DFT results

clean GaAs(110), reaction PH3(g) → PH2* + H* (dissociative adsorption; PH2 goes to the Ga atom and H to the Sb atom) at two bonded surface atoms (bare Ga and bare Sb), 1.35 nm² cell by r²SCAN+rVV10 -> q_Bader of the reacting Sb atom at the TS -0.18 e, q_Bader of the reacting Ga atom at the TS 0.73 e, q_Bader of the reacting P atom at the TS 0.84 e, q_Bader of the reacting H atom at the TS -0.20 e